| compound | system | theory | mean bond length from Mn to the ligand's phenolic O [Å] | mean bond length from Mn to hydroxide [Å] | mean bond length from Mn to water [Å] | number of hydrogen bonds donated to the outer waters | number of hydrogen bonds accepted from the outer waters |
|---|---|---|---|---|---|---|---|
| aqueous [Mn(C6H4O2)(OH)(H2O)3]⁻ ion | octahedral, sextet, ligand bound by 2 phenolic O; ligand, in any protonation state: catecholate | B3LYP-D4/C-PCM with 12 explicit outer waters | 2.170 | 2.108 | 2.326 | 6 | 9 |